DFT results

Te-site Sb (SbTe) in trigonal BaCCd2Te (No. 156) (1 in every 6 substituted) was studied in SevenNet-0+D3(BJ) (machine-learned potential), where its energy of substitution equals 1.1 eV.
The (010) surface of In3Ga2As5 (Cm) (6.4 Å film) was studied in PBE, where its ionization potential (IP) equals 4.9 eV.
Within LDA+SOC, a sheet of hexagonal In2SeTe (No. 186) (2 layers thick) (remark: doubtful) is found to have an electron affinity (EA) of 4.6 eV.
Within PBEsol, a neutral S-on-Al antisite in Al2S3 (R-3c) (30-atom cell) is found to have a total magnetic moment per cell of 1 μ_B and a maximum local spin moment of 0.224 μ_B.